DFT results

Co2NiCu3 (P3m1) by EAM (force field) => B0 141 GPa
NbPt (P4/nmm) by r2SCAN meta-GGA => near-Fermi-level density of states (DOS, window half-width ≈ 0.2 eV) 0.581 states/eV per atom, mean Fermi velocity ⟨vF⟩ 4.852 10⁵ m/s, Hill shear modulus 71.51 GPa, Hill-averaged Young's modulus 194.1 GPa, second-order elastic constant C11 280.1 GPa, second-order elastic constant C12 240.8 GPa
Mg2Hg5STe6 (Cm) by PBE0-1/3 => calculated lowest direct band-gap energy E_dir 1.741 eV
Ti3CrB4 (R-3m) by SCAN (remark: doubtful: it includes the strain energy of another functional's geometry) => heat of formation -0.3 eV atom⁻¹